Simulation summary

Ti$_4$Mn$_4$VFe$_3$Al$_4$ [P-43m] by BEEF-vdW (remark: doubtful: it includes the strain energy of another functional's geometry) => formation energy -0.30 eV atom⁻¹
ScSeS [C2/m] by DFT-PBEsol => formation energy -1.53 eV atom⁻¹
yttrium scandium nitride (Y$_2$Sc$_5$N$_7$) [C2/m] by PET-MAD-S 1.6 (machine-learned potential) => formation energy -2.10 eV atom⁻¹
Ca$_3$Sn$_5$GeP$_6$ [Cm] by rev-vdW-DF2 => formation energy -0.56 eV atom⁻¹